First-principles data

Within PBEsol+DMFT, hexagonal Bi2TiZr6 [P-62m] is found to have a largest long-lived d-shell local moment in the paramagnetic state of 0.120 μB and a largest instantaneous d-shell magnetic moment of 1.645 μB.

Within PBEsol+DMFT, Ir substituting for Ru (site 1 of 2) in Ba4LaRu3O12 [R-3m] (1 in 6) (remark: not the ground state) is found to have a largest long-lived d-shell local moment in the paramagnetic state of 1.745 μB and a largest instantaneous d-shell magnetic moment of 2.214 μB.

Within PBEsol+DMFT, orthorhombic VRb2As2 [Ibam] is found to have a largest long-lived d-shell local moment in the paramagnetic state of 1.033 μB and a largest instantaneous d-shell magnetic moment of 2.045 μB.

Within PBEsol+DMFT, the (110) surface of RuFeAl2 [Fm-3m] (4.1 Å film) is found to have a largest long-lived d-shell local moment in the paramagnetic state of 2.246 μB and a largest instantaneous d-shell magnetic moment of 2.520 μB.

Within PBEsol+DMFT, the (100) face of tetragonal Co2CsP2 [I4/mmm] (12.7-Å-thick slab) is found to have a largest long-lived d-shell local moment in the paramagnetic state of 0.393 μB, a largest instantaneous d-shell magnetic moment of 1.421 μB and a quasiparticle mass enhancement of 1.419.

Cr_{Cu} in tetragonal Ti2CuTe4 [I41/amd] (1 in every 4 substituted) was studied in PBEsol+DMFT, where its largest long-lived d-shell local moment in the paramagnetic state equals 4.535 μB and its largest instantaneous d-shell magnetic moment equals 4.592 μB.

The (110) face of tetragonal Al3IrFe2 [P4/mmm] (8.2-Å-thick slab) was studied in PBEsol+DMFT, where its largest long-lived d-shell local moment in the paramagnetic state equals 1.717 μB, its largest instantaneous d-shell magnetic moment equals 2.213 μB and its quasiparticle mass enhancement equals 2.913.

Within PBEsol+DMFT, ZrMnGe [I4/mmm] is found to have a largest long-lived d-shell local moment in the paramagnetic state of 3.190 μB and a largest instantaneous d-shell magnetic moment of 3.445 μB.

Within PBEsol+DMFT, cubic Ga3CoSc [Pm-3m] is found to have a largest long-lived d-shell local moment in the paramagnetic state of 0.217 μB and a largest instantaneous d-shell magnetic moment of 1.410 μB.

Within PBEsol+DMFT, hexagonal InTi4MgN2 [P-6m2] is found to have a largest long-lived d-shell local moment in the paramagnetic state of 0.138 μB and a largest instantaneous d-shell magnetic moment of 1.588 μB.

Within PBEsol+DMFT, NbS [P-3m1] is found to have a largest long-lived d-shell local moment in the paramagnetic state of 0.132 μB and a largest instantaneous d-shell magnetic moment of 1.694 μB.

V_{Ag}^{0} in monoclinic AgNiS4 [P2/c] (24-atom supercell) was studied in PBEsol+DMFT, where its largest long-lived d-shell local moment in the paramagnetic state equals 0.294 μB and its largest instantaneous d-shell magnetic moment equals 1.073 μB.

Within PBEsol+DMFT, a film with its surfaces parallel to the (100) planes of CrP2 (about 7 Å thick, with tungsten in place of the outermost chromium) is found to have a largest long-lived d-shell local moment in the paramagnetic state of 0.214 μB, a largest instantaneous d-shell magnetic moment of 1.844 μB and a quasiparticle mass enhancement of 1.095.

monoclinic Al3Ru5Ti2 [P2/m] was studied in PBEsol+DMFT, where its largest long-lived d-shell local moment in the paramagnetic state equals 0.069 μB, its largest instantaneous d-shell magnetic moment equals 1.527 μB and its quasiparticle mass enhancement equals 1.133.

Within PBEsol+DMFT, the (100) face of tetragonal PdFeYSi2 [I-4m2] (5.9-Å-thick slab) is found to have a largest long-lived d-shell local moment in the paramagnetic state of 1.493 μB, a largest instantaneous d-shell magnetic moment of 2.123 μB and a quasiparticle mass enhancement of 2.397.

Within PBEsol+DMFT, Fe_{Pt}^{0} in orthorhombic Ni4Pd2PtFe [Pmmm] (32-atom supercell) is found to have a largest long-lived d-shell local moment in the paramagnetic state of 2.791 μB and a largest instantaneous d-shell magnetic moment of 2.927 μB.

Within PBEsol+DMFT, the (100) face of tetragonal MnCoCaGe2 [I-4m2] (3.9-Å-thick slab) is found to have a largest long-lived d-shell local moment in the paramagnetic state of 3.436 μB and a largest instantaneous d-shell magnetic moment of 3.592 μB.

Within PBEsol+DMFT, the (11-20) face of trigonal InZnMoF6 [P312] (5.5-Å-thick slab) is found to have a largest long-lived d-shell local moment in the paramagnetic state of 2.858 μB and a largest instantaneous d-shell magnetic moment of 2.952 μB.

Within PBEsol+DMFT, Co_{W} in 2H-WSe2 [P63/mmc] (1 in every 8 substituted) is found to have a largest long-lived d-shell local moment in the paramagnetic state of 0.563 μB and a largest instantaneous d-shell magnetic moment of 1.563 μB.

orthorhombic CoMn [Pmma] was studied in PBEsol+DMFT, where its largest long-lived d-shell local moment in the paramagnetic state equals 0.427 μB, its largest instantaneous d-shell magnetic moment equals 2.089 μB and its quasiparticle mass enhancement equals 1.544.

Within PBEsol+DMFT, a film with its surfaces parallel to the (111) planes of VK2Br6 (with a thickness of about 12 Å, orientation given in the ordered crystal's own axes) is found to have a largest long-lived d-shell local moment in the paramagnetic state of 1.106 μB and a largest instantaneous d-shell magnetic moment of 1.744 μB.

tetragonal CoSmSb2 [P4/nmm] was studied in PBEsol+DMFT, where its largest long-lived d-shell local moment in the paramagnetic state equals 0.556 μB, its largest instantaneous d-shell magnetic moment equals 1.457 μB and its quasiparticle mass enhancement equals 1.969.

Within PBEsol+DMFT, monoclinic Pt2NbSe3Te3 [Cm] is found to have a largest long-lived d-shell local moment in the paramagnetic state of 0.232 μB, a largest instantaneous d-shell magnetic moment of 1.748 μB and a quasiparticle mass enhancement of 1.079.

The (100) face of orthorhombic MnBiO3 [Pnma] (11.2-Å-thick slab) was studied in PBEsol+DMFT, where its largest long-lived d-shell local moment in the paramagnetic state equals 3.906 μB and its largest instantaneous d-shell magnetic moment equals 3.988 μB.